crystal	space group	case	theory	remark	result
Fe3SnGe	R-3m	(0001) surface, ending in half a plane of Sn over Fe3Ge	r²SCAN	-	tensile surface stress τ averaged over in-plane directions 1.9 N/m
Gd$_{3}$Nb$_{0.5}$Sb$_{0.5}$O$_{7}$	Cmcm, #63	disordered solid solution	r²SCAN	The cell didn't keep the structure that is given, since the atoms of one kind of site moved 0.18 Å together, so its values are those of a distorted form	mixing enthalpy -0.8 meV per atom; interaction parameter of mixing Ω$_{mix}$ -0.036 eV per shared site; net spin magnetic moment per atom 0.00 μ_B/atom; density 7.59 g cm⁻³; excess volume relative to Vegard's law 0.5 %
C$_{8}$H$_{12}$Br$_{2}$O$_{4}$	P2$_{1}$/c, #14	vacancy on the Br sublattice (V$_{Br}$)	r²SCAN+rVV10 with HSE06 band edges	-	number of unpaired spins in charge state +1 0.00; number of unpaired spins in charge state 0 1; number of unpaired spins in charge state -1 0.00
CaGaO(BO3)	Ccc2	Mg on Ga's site	HSE	further charges may be stable	transition level ε(0/−) measured from the VBM 1.30 eV; transition level ε(0/−) measured down from the CBM 4.55 eV
SrTiSi3O9	P-6c2	(0001) surface, ending in half a plane of SrTi over 3 O, from the bulk band edges	HSE	-	ionization potential 4.84 eV
Mg2BrCl3	R-3m	interstitial H	r²SCAN+rVV10 with HSE06 band edges	-	zero-phonon line for hole capture in charge state 0 3.69 eV; relaxation energy E$_{rel}$ (hole capture, initial charge 0) 2.97 eV
PdZnLa$_{2}$O$_{6}$	P2$_{1}$/c, #14	F incorporated on the O sublattice (F$_{O}$), position 4e, fractional coordinates 0.34, 0.21, 0.05, with the crystal's decomposition phases as atomic reservoirs	r²SCAN with HSE06 band edges	-	defect formation energy ΔH$_{D}$,q (q = +1, E$_{F}$ = E$_{V}$) -0.54 eV; defect formation energy ΔH$_{D}$,q (q = 0, E$_{F}$ = E$_{V}$) 1.60 eV; defect formation energy ΔH$_{D}$,q (q = -1, E$_{F}$ = E$_{V}$) 4.44 eV
Cu2BeSiS4	I-42m	Si on Be's site	r²SCAN with HSE06 band edges	further charges may be stable	number of unpaired spins in charge state +2 0.00; number of unpaired spins in charge state +1 1; number of unpaired spins in charge state 0 0.00; number of unpaired spins in charge state -2 0.00
scandium(II) oxide (ScO)	Pmmn, #59	-	r²SCAN	-	calculated band-gap energy 0.00 eV
indium gallium zinc oxide (InGaZnO$_{4}$)	P2/m, #10	Li–F defect pair (Li$_{Zn}$–F$_{i}$), alloy in an ordered configuration	HSE	Li_Zn–F_i can rearrange into a lower defect; F_i(+1) can rearrange into a lower defect; F_i can rearrange into a lower defect	pairing energy (> 0 is attractive) for Li$_{Zn}^{×}$ + F$_{i}^{•}$ ⇌ (Li$_{Zn}$-F$_{i}$)$^{•}$ 0.47 eV
GaZnAgSe$_{3}$	Cm, #8	interstitial Ag (Ag$_{i}$) diffusion, ion charge: 1, path: the easiest	HSE06 on a learned potential's paths	-	diffusion energy barrier 0.07 eV
V$_{3}$O$_{5}$F	Pmn2$_{1}$, #31	-	r²SCAN	-	volume per atom 10.2 Å3/atom